DFT results

* NiYP2 in I-4m2: r2SCAN+rVV10 electronic DOS in a window of about ±0.2 eV centered on the Fermi energy 0.308 states/eV per atom, mean Fermi speed 6.247 10⁵ m/s
* PtPd5Yb2 in I4/mmm: GGA-PBEsol bulk modulus 148 GPa
* Fr2KAlCl6 in Fm-3m: PET-MAD-S 1.6 (machine-learned potential) longitudinal sound velocity vl (polycrystalline) 3.120 km s⁻¹, shear sound speed (polycrystalline) 1.727 km s⁻¹, Debye temperature from elastic constants 183.3 K
* MnCuCs2Cl6 in I4/mmm: LDA+U magnetic moment per atom 0.40 Bohr magnetons per atom